Calculated properties

| formula | symmetry | case | method | remark | result |
|---|---|---|---|---|---|
| SiBr3I adsorbed on Si-terminated tetragonal WSi2(112) | - | - | detailed balance with unit sticking on optB88-vdW//rev-vdW-DF2 | the same calculation in rev-vdW-DF2 missed its lab check on binding energies; an adsorbate has partly split | log10 of the desorption rate constant in s⁻¹ (200 °C) 4.0; log10 of the desorption rate constant in s⁻¹ (300 °C) 6.1; log10 of the desorption rate constant in s⁻¹ (400 °C) 7.5 |
| low-cristobalite SiO2(101) carrying 4.9 single silanol (≡Si–OH) sites per nm² | - | etch step (*O)2TiF2 + HF(g) + H2O(g) → (*O)TiF3 + *OH + H2O(g) (HF breaking the Ti-O back bond, with H2O as the proton's relay; once the site has reacted with 1 HF; Ti in place of the reacting Si atom; the site also has a dative bond to *OH), 1.63 nm² cell | rev-vdW-DF2//r²SCAN+rVV10 | not checked against measurements; other bonds change too | reaction energy (from the separated reactants to the separated products, at the best site found) -0.48 eV |
| hexafluoroacetylacetone (enol) adsorbed on bare Ni(111) | - | coverage 1.20 per nm², intact | vdW-DF2 | the same calculation in r2SCAN+rVV10 missed its lab check | adsorption energy (negative if bound) -0.36 eV |
| Ru(0001)-p(2×2)-O (θ = 1/4, hcp sites) | - | C atom (bonded to O and 2 C; one of 2 alike) of intact adsorbed acetylacetone (enol), coverage 0.99 per nm² | r²SCAN ΔSCF on r²SCAN+rVV10 geometries | not checked against measurements | core-level C 1s binding-energy shift (relative to C bonded to O and 2 C in gaseous Hacac, 1.25, 1.43 and 1.50 Å from its heavy neighbours, after adding the adsorbate-free surface's work function) -1.79 eV; initial-state part of the C 1s shift (relative to C bonded to O and 2 C in gaseous Hacac, 1.25, 1.43 and 1.50 Å from its heavy neighbours, after adding the adsorbate-free surface's work function) 1.63 eV; final-state (screening) part of the C 1s shift (relative to C bonded to O and 2 C in gaseous Hacac, 1.25, 1.43 and 1.50 Å from its heavy neighbours, after adding the adsorbate-free surface's work function) -3.42 eV |
| a free-standing (001) film of 6 cation layers cut from polar orthorhombic (Pca21) Hf0.5Zr0.5O2 | - | polar axis c, Hf and Zr in alternate planes, 1×2 cell, with 2 × (OH⁻ added on the positive face and H⁺ added on the negative face) per 53 Å² cell | r²SCAN+rVV10 | not checked against measurements; sensitive to the arrangement of H; the k-mesh can miss a band edge | ionisation energy (polarization's positive face) 6.86 eV; ionisation energy (polarization's negative face) 5.89 eV; electron affinity (polarization's positive face) 2.65 eV; electron affinity (polarization's negative face) 1.69 eV; calculated band gap (counting any surface states) 4.21 eV |
| EtI adsorbed on Si(100)-(2×1), with one H on each dimer atom | - | coverage 0.85 per nm², intact | r²SCAN+rVV10 in VASP | not checked against measurements | adsorption energy (negative if bound) -0.30 eV |
| PdSi | Pnma, #62 | off-center substitutional N at the Pd site | RPBE + defect scattering theory | not checked against measurements | residual resistivity in the dilute limit (averaged over directions) 29.7 μΩ cm per at.% |
| aqueous conversion of [Cd(NH2OH)(H2O)5]²⁺ (octahedral, singlet, ligand bound by 1 amine N, protonated at O on N) to [Cd(NH2OH)(H2O)6]²⁺ (pentagonal bipyramidal, singlet, ligand bound by 1 amine N, protonated at O on N) | - | balanced by liquid water; ligand, in any protonation state: hydroxylamine | r²SCAN-D4/SMD//B3LYP-D4 with no outer waters | not checked against measurements | standard Gibbs energy change at 25 °C 7.8 kJ/mol |